Computed values

DFT-r2SCAN gives the (001) surface of Ag3SnP7 [P21/m] (ending in 3 Ag over 3 P) a calculated electronic band gap of the surface of 0.71 eV.